DFT results

Calculations on Cd3Al3Bi3SeS2 (Cm) with PET-OMat-S (machine-learned potential) yield a heat of formation of -0.3 eV atom⁻¹.
Calculations on BaHgPH (P4/nmm) with r²SCAN yield a heat of formation of -0.5 eV atom⁻¹.
Calculations on BaPdZnAs2 (I-4m2) with rSCAN yield a heat of formation of -0.8 eV atom⁻¹.
Calculations on AlAs (P42/mnm) with GGA-PBEsol yield a heat of formation of -0.4 eV atom⁻¹. Measurements on AlAs (F-43m) find a formation enthalpy of -27.8 kcal/mol (298 K).
With r²SCAN, we obtain for ordered AlP0.25As0.75 (Pmm2) a heat of formation of -0.7 eV atom⁻¹.
Calculations on SrMg2Sb2 (I4/mmm) with GGA-PBEsol yield a heat of formation of -0.7 eV atom⁻¹.
Calculations on Mg3Ga2O6 (R3m) with GAM (remark: doubtful: it includes the strain energy of another functional's geometry) yield a heat of formation of -2.0 eV atom⁻¹.
With GGA-PBEsol, we obtain for KNaZnO2 (C2/c) a heat of formation of -1.4 eV atom⁻¹.
With GGA-PBEsol, we obtain for TaNiCu2 (P4mm) a heat of formation of 0.0 eV atom⁻¹.
With r²SCAN, we obtain for AgHg2InSeS3 (Cm) a heat of formation of -0.4 eV atom⁻¹.
With GGA-PBEsol, we obtain for CoNiGa2 (P4/mmm) a heat of formation of -0.4 eV atom⁻¹.
Calculations on BaCdAsH (P4/nmm) with PET-MAD-S 1.6 (machine-learned potential) yield a heat of formation of -0.8 eV atom⁻¹.
Calculations on Mg2Cd2ZnTe5 (R3m) with r2SCAN+D3(BJ)-ATM yield a heat of formation of -0.7 eV atom⁻¹.
Calculations on Ti3InSi2 (P4/mmm) with GGA-PBEsol yield a heat of formation of -0.5 eV atom⁻¹.
Calculations on Tl2AgBiCl6 (Fm-3m) with LDA (remark: doubtful: it includes the strain energy of another functional's geometry) yield a heat of formation of -0.9 eV atom⁻¹.
With r²SCAN, we obtain for Ti2Ir2NiCuAl2 (P-4m2) a heat of formation of -0.8 eV atom⁻¹.